MoSCl<sub>3</sub> (space group P-1), P at the S position (P<sub>S</sub>), 1 in 8 by r2SCAN+D3(BJ) → unit-cell parameter a 6.413 Å, cell parameter along the b axis 8.774 Å, unit-cell edge length c 9.595 Å, mean dopant–nearest-neighbour distance 2.066 Å, relative change in volume per atom 0.559 %